Computed values

HgGeS [Pmn2<sub>1</sub>] by r²SCAN+rVV10 => density 6.90 g/cm³, energy above competing phases 55 meV/atom, cohesive energy 2.75 eV/atom
Cd4BeSe5 [I-4] by r²SCAN+rVV10 => density 5.54 g/cm³, energy above competing phases 15 meV/atom, cohesive energy 3.03 eV/atom
AlGa<sub>2</sub>N<sub>3</sub> [P3m1] by r2SCAN => density 5.22 g/cm³, energy above competing phases 19 meV/atom, cohesive energy 4.90 eV/atom
GaN [R3m] by r2SCAN => density 6.11 g/cm³, energy above competing phases -643 meV/atom, cohesive energy 4.47 eV/atom [observed: GaN (P63mc): density 6.15 g/cm³ (298 K), cohesive energy 204.8 kcal/mol]
Sc<sub>4</sub>CON<sub>2</sub> [P-3m1] by PBEsol => density 4.29 g/cm³, energy above competing phases 44 meV/atom, states at Fermi level 0.16 per eV per atom
Mn<sub>2</sub>La<sub>2</sub>KO<sub>7</sub> [I4/mmm] by r2SCAN => density 5.91 g/cm³, energy above competing phases 25 meV/atom, cohesive energy 5.70 eV/atom, states at Fermi level 0.07 per eV per atom
Sc<sub>4</sub>ON<sub>3</sub> [Pm-3m] by r2SCAN => density 4.40 g/cm³, energy above competing phases 12 meV/atom, cohesive energy 6.66 eV/atom, states at Fermi level 0.16 per eV per atom
NiCo<sub>2</sub>Ge<sub>6</sub> [P-3m1] by r2SCAN => density 7.64 g/cm³, energy above competing phases 48 meV/atom, cohesive energy 4.21 eV/atom, states at Fermi level 0.28 per eV per atom
ZrYB<sub>4</sub> [P6/mmm] by r2SCAN => density 5.55 g/cm³, energy above competing phases -6 meV/atom, states at Fermi level 0.22 per eV per atom
CsAsO3 [P21/c] by r2SCAN => density 4.15 g/cm³, energy above competing phases -22 meV/atom, cohesive energy 4.09 eV/atom
MgAl2SiN4 [I-42m] by r2SCAN => density 3.22 g/cm³, energy above competing phases 42 meV/atom, cohesive energy 5.55 eV/atom
MoAlBiO<sub>6</sub> [Pna2<sub>1</sub>] by r²SCAN+U => density 6.79 g/cm³, energy above competing phases 35 meV/atom
sulvanite-type VCu<sub>3</sub>Se<sub>4</sub> by r²SCAN+rVV10 => density 5.47 g/cm³, energy above competing phases -100 meV/atom, cohesive energy 4.07 eV/atom
NiBi<sub>2</sub>O<sub>6</sub> [Pbcn] by r²SCAN+U => density 8.54 g/cm³, states at Fermi level 0.033 per eV per atom
ZnAs<sub>2</sub> [C222<sub>1</sub>] by r2SCAN => density 4.91 g/cm³, cohesive energy 2.58 eV/atom [observed: ZnAs2 (orthorhombic): density 5.08 g/cm³]
PON [Cc] by r2SCAN => density 2.69 g/cm³, energy above competing phases -53 meV/atom, cohesive energy 4.95 eV/atom
ZnCN2 [R-3m] by r2SCAN => density 4.13 g/cm³, energy above competing phases 52 meV/atom, cohesive energy 4.76 eV/atom
Be<sub>2</sub>Os<sub>2</sub>Sr [I4/mmm] by r2SCAN => density 9.15 g/cm³, cohesive energy 4.93 eV/atom, states at Fermi level 0.565 per eV per atom
Lu3BiMo2O12 [P21/c] by r²SCAN+U => density 8.36 g/cm³, energy above competing phases 18 meV/atom
SnZnO<sub>2</sub> [Pca2<sub>1</sub>] by r²SCAN+rVV10 => density 5.71 g/cm³, energy above competing phases 35 meV/atom, cohesive energy 4.24 eV/atom
NbPtGe [Pnma] by r2SCAN => density 12.45 g/cm³, energy above competing phases -9 meV/atom, cohesive energy 5.90 eV/atom, states at Fermi level 0.53 per eV per atom
CaBeAlSiSb [P3m1] by r2SCAN => density 3.46 g/cm³, energy above competing phases 120 meV/atom, cohesive energy 3.69 eV/atom, states at Fermi level 0.03 per eV per atom
KNbTe2 [P21/m] by r²SCAN+rVV10 => density 5.73 g/cm³, energy above competing phases 51 meV/atom, cohesive energy 3.95 eV/atom, states at Fermi level 0.29 per eV per atom
Ti2AsS [P-6m2] by r2SCAN => density 5.22 g/cm³, energy above competing phases 113 meV/atom, cohesive energy 5.04 eV/atom, states at Fermi level 0.94 per eV per atom
V<sub>13</sub>O<sub>16</sub> [Fmm2] by SCAN => density 5.29 g/cm³, states at Fermi level 0.37 per eV per atom
zinc-blende ZnS [F-43m] by r²SCAN+rVV10 => density 4.18 g/cm³, energy above competing phases -571 meV/atom, cohesive energy 3.35 eV/atom [observed: density 4 g/cm³ (sphalerite, 298 K), cohesive energy 609 kJ/mol (zinc blende)]
Cs<sub>2</sub>Te<sub>2</sub>Se [Cc] by PBEsol => density 4.99 g/cm³, energy above competing phases 9 meV/atom
Li<sub>4</sub>O<sub>3</sub> [P-6m2] by r2SCAN => density 2.25 g/cm³, energy above competing phases 100 meV/atom, cohesive energy 3.73 eV/atom
In<sub>2</sub>Ag<sub>5</sub>O<sub>6</sub> [P-31m] by r2SCAN => density 7.81 g/cm³, energy above competing phases 27 meV/atom, cohesive energy 3.57 eV/atom, states at Fermi level 0.45 per eV per atom
Nb<sub>10</sub>Ta<sub>5</sub>Ba<sub>2</sub>O<sub>32</sub> [R3] by r2SCAN => density 6.95 g/cm³, energy above competing phases -1 meV/atom, states at Fermi level 0.17 per eV per atom
Ag<sub>3</sub>Li<sub>2</sub> [I4/mmm] by r2SCAN => density 7.04 g/cm³, energy above competing phases 21 meV/atom, cohesive energy 2.48 eV/atom, states at Fermi level 0.26 per eV per atom
SnHfSe<sub>4</sub> [P2/m] by HSE06+D3 => density 6.95 g/cm³, energy above competing phases 59 meV/atom